Within HISS, orthorhombic CaZnO2 (Pnma, #62) is found to have a calculated smallest direct gap of 4.727 eV.

The (101) facet of tetragonal magnesium monosulfide (P4_2/mnm, #136) (10.5 Å film) was studied in HSE12, where its calculated smallest direct gap equals 4.481 eV.

Within HISS, a (11-20)-cut slab of SrBiO3 (about 12 Å thick (on the ordered crystal's own axes)) is found to have a calculated smallest direct gap of 2.633 eV.

Within HSEsol, rhombohedral Ba2SeTe (R-3m, #166) is found to have a calculated smallest direct gap of 2.689 eV.

The (100) surface of Zn2GaPN4 (I-4) (11.1 Å film) was studied in HSEsol, where its calculated smallest direct gap equals 1.938 eV.

Within optPBE-vdW, Al2O3 (C2/c) is found to have a calculated smallest direct gap of 4.839 eV. As measured, Al2O3 (hR10, R-3c) has a band gap of 8.7 eV (ceramic, >99% purity).

Within DFT (PBEsol), the (100) facet of orthorhombic CuBiS2 (Fdd2, #43) (7.6 Å film) is found to have a calculated smallest direct gap of 0.907 eV. Experimentally, bulk CuBiS2 (Pnma) has a band gap of 1.65 eV (approximate value).

Within HSEsol, the (100) surface of Bi2Se3 (P21/m) (21.7 Å film) is found to have a calculated smallest direct gap of 1.626 eV. Measurements on bulk Bi2Se3 (tetradymite, R-3m) find a band gap of 0.27 eV (298 K).

The (100) facet of tetragonal La2NBi (P4/nmm, #129) (4.8 Å film) was studied in BEEF-vdW, where its calculated smallest direct gap equals 0.557 eV.

The (0001) facet of hexagonal LaH3O3 (9.5 Å film) was studied in HISS, where its calculated smallest direct gap equals 6.231 eV.

Within HSE06 hybrid DFT, the (101) facet of tetragonal Ca4InSb (P4/mmm, #123) (17.2 Å film) is found to have a calculated smallest direct gap of 0.225 eV.

The (11-20) facet of hexagonal CaAlAsO (P6_3mc, #186) (7.8 Å film) was studied in HSE06 hybrid DFT, where its calculated smallest direct gap equals 3.007 eV.